{"compound": "orthorhombic GdFeGeO5", "space_group": "Pbam, no. 55", "method": "r2SCAN+U", "⟨V_Bader⟩(Gd) [Å³]": 14.2, "⟨V_Bader⟩(Fe) [Å³]": 7.2, "⟨V_Bader⟩(Ge) [Å³]": 7.2, "⟨V_Bader⟩(O) [Å³]": 12.6}
{"compound": "triclinic C2H12Cl4N6Zn", "space_group": "P-1, no. 2", "method": "r2SCAN+rVV10", "⟨V_Bader⟩(Zn) [Å³]": 12.1, "⟨V_Bader⟩(C) [Å³]": 4.3, "⟨V_Bader⟩(N) [Å³]": 16.8, "⟨V_Bader⟩(H) [Å³]": 3.2, "⟨V_Bader⟩(Cl) [Å³]": 32.7}
{"compound": "monoclinic Na4CdGe2Se6", "space_group": "C2, no. 5", "method": "r²SCAN", "⟨V_Bader⟩(Na) [Å³]": 10.0, "⟨V_Bader⟩(Cd) [Å³]": 18.7, "⟨V_Bader⟩(Ge) [Å³]": 16.3, "⟨V_Bader⟩(Se) [Å³]": 38.4}
{"compound": "monoclinic Ag3Mn2Cl8", "space_group": "C2/m, no. 12", "method": "r2SCAN+U+rVV10", "⟨V_Bader⟩(Ag) [Å³]": 18.1, "⟨V_Bader⟩(Mn) [Å³]": 11.2, "⟨V_Bader⟩(Cl) [Å³]": 27.2}
{"compound": "VCoNiAl", "space_group": "F-43m", "method": "r²SCAN", "⟨V_Bader⟩(V) [Å³]": 9.9, "⟨V_Bader⟩(Co) [Å³]": 15.8, "⟨V_Bader⟩(Ni) [Å³]": 16.1, "⟨V_Bader⟩(Al) [Å³]": 6.1}
{"compound": "scheelite-type RbTcO4", "method": "r²SCAN", "⟨V_Bader⟩(Rb) [Å³]": 26.1, "⟨V_Bader⟩(Tc) [Å³]": 10.8, "⟨V_Bader⟩(O) [Å³]": 18.6}
{"compound": "tetragonal Pd6PtAl", "space_group": "P4/mmm, no. 123", "method": "r²SCAN", "⟨V_Bader⟩(Pd) [Å³]": 15.7, "⟨V_Bader⟩(Pt) [Å³]": 16.9, "⟨V_Bader⟩(Al) [Å³]": 7.1}
{"compound": "Co2VO3(PO4)", "space_group": "Cm", "method": "r2SCAN+U", "⟨V_Bader⟩(Co) [Å³]": 9.9, "⟨V_Bader⟩(V) [Å³]": 6.9, "⟨V_Bader⟩(P) [Å³]": 2.7, "⟨V_Bader⟩(O) [Å³]": 13.7}